Calculations on a Ga atom (bonded to 4 O at 1.81 to 1.88 Å) in am-Ga2O3 (melt-quench model no. 7, without defects) with r2SCAN with semicore states (remark: such values missed their lab check; a learned potential made the glass) yield a C_Q(⁷¹Ga) of -22.7 MHz.
Calculations on a Ga atom (neighbours O at 1.86, 1.87 and 1.90 Å; H at 1.56 Å; nearest metal Ga at 2.99 Å; 1.56 Å from the defect) at interstitial H (charge -1; as H on metal; nearest metals Ga at 1.6 Å, Zn at 2.2 Å, Zn at 2.6 Å, Ga at 3.1 Å and Ga at 3.2 Å) in amorphous In-Ga-Zn oxide (In:Ga:Zn = 1:2:1) with HSE06 on r2SCAN geometries (remark: such values missed their lab check; a learned potential made the glass; usually not the lowest form at this charge; includes a lasting rearrangement of the glass) yield a C_Q(⁷¹Ga) of -20.4 MHz and an EFG asymmetry parameter η of 0.67.
Calculations on a Ga atom (bonded to 4 O; 3.86 Å from the defect) at interstitial H (charge -1; as a hydroxyl; nearest metals Ga at 2.5 Å, In at 2.7 Å, Ga at 2.8 Å, Ga at 3.0 Å and In at 3.1 Å) in amorphous In-Ga oxide (In:Ga = 1:2) with r2SCAN (remark: such values missed their lab check; a learned potential made the glass; metals trap two of the electrons, and in HSE06 such forms are almost never as stable as charge +1) yield a C_Q(⁷¹Ga) of 23.6 MHz and an EFG asymmetry parameter η of 0.53.
With r2SCAN, we obtain for a Ga atom (bonded to 5 O; 3.41 Å from the defect) at an O vacancy (charge 0; the missing O was bonded to 3 Ga; nearest metals Ga at 1.5 Å, Ga at 1.6 Å, Ga at 2.3 Å, Ga at 3.4 Å and Ga at 3.4 Å) in amorphous gallium zinc oxide with an atomic Ga:Zn ratio of 5:1 (remark: such values missed their lab check; a learned potential made the glass) a C_Q(⁷¹Ga) of 4.3 MHz and an EFG asymmetry parameter η of 0.23.
Calculations on a Ga atom (with a share of the trapped electrons; neighbours O at 1.93, 1.97, 2.05 and 2.09 Å; nearest metal Ga at 2.54 Å; 1.73 Å from the defect) at an O vacancy (charge 0; the missing O was bonded to 2 Ga; nearest metals Ga at 1.7 Å, Ga at 1.7 Å, Zn at 2.7 Å, Ga at 2.9 Å and Zn at 3.1 Å) in amorphous indium gallium zinc oxide with an atomic ratio of In:Ga:Zn = 1:4:1 with HSE06 on r2SCAN geometries (remark: such values missed their lab check; a learned potential made the glass) yield a C_Q(⁷¹Ga) of -20.0 MHz and an EFG asymmetry parameter η of 0.14.
Calculations on a Ga atom (neighbours O at 1.81, 1.83, 1.83 and 1.88 Å; nearest metal Ga at 2.99 Å; 2.67 Å from the defect) at interstitial H (charge +1; as a hydroxyl; nearest metals Ga at 2.4 Å, Ga at 2.5 Å, Ga at 2.7 Å, Ga at 2.7 Å and In at 3.5 Å) in amorphous indium gallium oxide with an atomic In:Ga ratio of 1:5 with HSE06 on r2SCAN geometries (remark: such values missed their lab check; a learned potential made the glass; includes a lasting rearrangement of the glass) yield a C_Q(⁷¹Ga) of 11.0 MHz and an EFG asymmetry parameter η of 0.87.
With r2SCAN with semicore states, we obtain for a Ga atom (bonded to 4 O at 1.79 to 1.90 Å) in amorphous gallium zinc oxide with an atomic Ga:Zn ratio of 2:1 (melt-quench model no. 4, without defects) (remark: such values missed their lab check; a learned potential made the glass) a C_Q(⁷¹Ga) of -26.1 MHz.
With HSE06 on r2SCAN geometries, we obtain for a Ga atom (neighbours O at 1.80, 1.85, 1.85 and 1.91 Å; nearest metal Zn at 2.85 Å; 2.08 Å from the defect) at an O vacancy (charge +2; the missing O was bonded to 3 Ga and 1 Zn; nearest metals Ga at 2.1 Å, Ga at 2.3 Å, Ga at 2.3 Å, Zn at 2.4 Å and Ga at 3.0 Å) in amorphous indium gallium zinc oxide with an atomic ratio of In:Ga:Zn = 1:3:2 (remark: such values missed their lab check; a learned potential made the glass; the sign means little, as η is near 1) a C_Q(⁷¹Ga) of -22.7 MHz and an EFG asymmetry parameter η of 0.94.
With LAK on r2SCAN geometries, we obtain for a Ga atom (bonded to 4 O; 2.66 Å from the defect) at interstitial H (charge -1; as a hydroxyl; nearest metals Ga at 2.5 Å, Zn at 2.6 Å, Ga at 2.7 Å, Zn at 2.7 Å and Zn at 2.7 Å) in amorphous gallium zinc oxide with an atomic Ga:Zn ratio of 1:2 (remark: such values missed their lab check; a learned potential made the glass; metals trap two of the electrons, and in HSE06 such forms are almost never as stable as charge +1; the sign means little, as η is near 1) a C_Q(⁷¹Ga) of 13.3 MHz.